First-principles data

optB88-vdW//rev-vdW-DF2 gives AlClF(ads) → AlCl(ads) + F(ads) on Al-terminated Al3Ta(110) (remark: the same calculation in rev-vdW-DF2 missed its lab check) a barrier height from the adsorbed reactant to the transition state of 0.67 eV.

optB88-vdW//rev-vdW-DF2 gives the reaction Ru(cymene)(tmm)* → Ru(CH2C(CH)CH2)(cymene)* + H* on Ru(0001) precovered with 10.1 H per nm² (1.59 nm² cell, cymene: p-cymene, tmm: trimethylenemethane) (remark: the same calculation in rev-vdW-DF2 missed its lab check on clean surfaces' barriers; the search may have missed a lower arrangement of the layer) a barrier height from the adsorbed reactant to the transition state of 0.22 eV.

r²SCAN+rVV10//rev-vdW-DF2 predicts that the transfer of one hydrogen atom from CH3CHCH2* to the surface, leaving CH2CHCH2*, on Co/Si-terminated CoSi(100) with Si preadsorbed at an areal density of 15.4 nm⁻² (1.17 nm² surface supercell) (remark: the same calculation in rev-vdW-DF2 missed its lab check on clean surfaces' barriers; the surface itself rearranges; the barrier may be too high, as the path starts above the reactants' lowest state; the layer rearranges into a higher form than its reference, and a lower one may exist; the slab's lower magnetic state isn't used) has a barrier height from the adsorbed reactant to the transition state of 1.84 eV.

RPBE//rev-vdW-DF2 gives the reaction Ti(CH3CH(CH3)O)2* → Ti(CH3CH(CH3)O)(CH3C(CH3)O)* + H* on Si-terminated C49-TiSi2(021) (axes a < c < b) (remark: the surface itself rearranges; the barrier may be too low, as DFT didn't follow the whole path; the saddle is mainly another motion than the bond's breaking) a barrier height from the adsorbed reactant to the transition state of 1.41 eV.

r²SCAN+rVV10//rev-vdW-DF2 gives the splitting of surface-bound SiCl2N(C(CH3)(NCH3))(CH3) into surface-bound SiClN(C(CH3)(NCH3))(CH3) and one Cl adatom on the NiSi2(111) slab terminated by silicon (remark: the same calculation in rev-vdW-DF2 missed its lab check) a barrier height from the adsorbed reactant to the transition state of 0.33 eV.

RPBE//rev-vdW-DF2 predicts that CH3CH(CH3)NC(CH3)NC(CH2)CH3* → CH3CH(CH3)NC(CH3)N* + CH3CCH2* on Al-terminated θ-CuAl2(001) has a barrier height from the adsorbed reactant to the transition state of 0.75 eV.

optB88-vdW//rev-vdW-DF2 gives the bond scission of adsorbed N2H4 that gives NH2NH* and H* on iridium (111) (remark: the same calculation in rev-vdW-DF2 missed its lab check) a barrier height from the adsorbed reactant to the transition state of 0.71 eV and an apparent activation barrier, referenced to the gas-phase reactant of -0.93 eV.

optB88-vdW//rev-vdW-DF2 predicts that the reaction CCCHCC* → CCCCC* + H* on Al/Co-terminated CoAl(110) (remark: the same calculation in rev-vdW-DF2 missed its lab check) has a barrier height from the adsorbed reactant to the transition state of 1.70 eV.